DFT results

Crystal & Symmetry & Method & Result \\
\hline
Ba3O5Sn & No. 140 & r2SCAN & net magnetization 0.0 μB per atom \\
Ge3Y5 & No. 193 & r2SCAN & average volume per atom 25 A^3/atom \\
AlSiCN & P3m1 & r2SCAN & ρ 3.25 g cm⁻³; cohesive energy per atom 6.10 eV atom⁻¹ \\
CLiO2Ti2 & No. 194 & r2SCAN & largest atomic magnetic moment 0.07 μ_B; Js 0.04 T; abs(P(EF)) 17 % \\
Ta3WCo8BeGa3 & Pm-3m & r2SCAN & compression modulus 223 GPa \\
Hg3Te2Se & P42/mmc & r²SCAN+rVV10 & average volume per atom 41 A^3/atom \\
Au3CaCuSi4Y3 & No. 12 & r2SCAN & net magnetization 0.0 μB per atom \\
Li2Na2S5Zn3 & No. 160 & r2SCAN & calculated band gap 2.5 eV \\
Ga2Mo & No. 70 & r²SCAN+rVV10 & ρ 8.69 g cm⁻³; energy above the lowest-energy combination of other phases 83 meV per atom; cohesive energy per atom 4.14 eV atom⁻¹; DOS at the Fermi level 0.41 per eV per atom \\
CoFe4Ga4 & No. 139 & r2SCAN & ρ 8.02 g cm⁻³; energy above the lowest-energy combination of other phases 110 meV per atom; cohesive energy per atom 3.90 eV atom⁻¹; DOS at the Fermi level 0.31 per eV per atom \\
MgPd3Te4 & No. 164 & PBEsol & compression modulus 88 GPa \\
H7Si14C14O3 & No. 148 & r2SCAN & net magnetization 0.0 μB per atom \\